compound; space group; theory; remark; energy relative to the C2221 order [meV/atom]
Ga2AlN3; C222; r2SCAN+D4; doubtful: it includes the strain energy of another functional's geometry; 0.648
AlAsO4; P1; WC; doubtful: it includes the strain energy of another functional's geometry; 133.2